We ran r²SCAN+rVV10 on a free film of α-PbO2-type (Pbcn) GeO2 (water chemical potential of -1.5 eV referenced to the isolated H2O molecule at 0 K, from bulk and surface energies alone) (remark: this method missed its lab check; rough under about 2 nm) and found that its thickness below which it is more stable than the rutile (P42/mnm) phase (at that phase's density) is 0.53 nm.